First-principles data

With MS-PBEl, we obtain for Sn2Hg2AsSb3 [Cm] a calculated bandgap energy of 0.00 eV.
With PBEsol+DMFT, we obtain for Cu7Nb [Fm-3m] a calculated bandgap energy of 0.00 eV.